Calculated properties

| Formula | Space group | System | Functional | E_vac − EF [eV] |
|---|---|---|---|---|
| (11-20) BaIrRhCu surface | No. 160 | 4.3 Å thick | r2SCAN | 3.9 |
| NiAu2In | - | (100) film, about 8 Å thick ({110} on the underlying tetragonal axes), with Al for the outermost In | vdW-DF-C09 | 4.7 |
| Pt3Al2 | P63/mmc | (0001) surface, 19.4 Å film | PBEsol | 4.9 |
| (001) ReAl12 surface | No. 204 | 3.7 Å thick | HSE06 | 4.2 |